At the PBEsol interface line-up with HSE06 oxide band edges level, the TiC/1.9 nm HfO2/0.7 nm SiO2 gate stack with 3 N in the O layer and 4 Al in the contact atomic layer shows an effective work function (EWF) of 4.23 eV.
According to PBEsol interface line-up with HSE06 oxide band edges, the ZrN/1.9 nm HfO2/0.7 nm SiO2 gate stack with 3 N in the O layer and 4 Ga in the contact atomic layer has an effective work function (EWF) of 4.91 eV.
At the PBEsol interface line-up with HSE06 oxide band edges level, the SiO2(1 nm)/HfO2(2.2 nm)/MoC heterostructure whose capping plane includes 2 Y and whose contact plane includes 3 Ta and 1 Ti atoms shows an effective work function (EWF) of 4.37 eV.
According to PBEsol interface lineup with HSE06 oxide band edges, TaC on 1.2 nm HfO2 and 0.4 nm SiO2, oxygen plane with 3 C has an effective work function (EWF) of 4.60 eV.
At the PBEsol interface line-up with HSE06 oxide band edges level, the TiN/2.3 nm HfO2/0.5 nm SiO2 gate stack with 3 N in the O layer shows an effective work function (EWF) of 4.17 eV.
According to PBEsol interface line-up with HSE06 oxide band edges, WC/HfO2 (2.2 nm)/SiO2 (0.75 nm) with 1 C and 2 N in the oxygen plane has an effective work function (EWF) of 4.39 eV.